- trigonal Se (No. 152), point defect H_i×, 27-atom cell, chemical potentials of the pure elements: PBEsol (remark: doubtful) E_form 0.91 eV